DFT results

BaS3O9 (space group P21), electrons
functional: r2SCAN + SOC
remark: The electrons are so heavy that they may hop rather than move in bands, which the calculation assumes
Seebeck coefficient at 300 K (doping 1e+18 per cm³): -737 μV/K
Seebeck coefficient at 300 K (doping 1e+19 per cm³): -539 μV/K
Seebeck coefficient at 300 K (doping 1e+20 per cm³): -340 μV/K
Seebeck coefficient at 300 K (doping 1e+21 per cm³): -137 μV/K

RbPaF₆ (space group Cmme), holes
functional: HSE06 + SOC
remark: The holes are so heavy that they may hop rather than move in bands, which the calculation assumes
Seebeck coefficient at 300 K (doping 1e+18 per cm³): 773 μV/K
Seebeck coefficient at 300 K (doping 1e+19 per cm³): 575 μV/K
Seebeck coefficient at 300 K (doping 1e+20 per cm³): 376 μV/K
Seebeck coefficient at 300 K (doping 1e+21 per cm³): 178 μV/K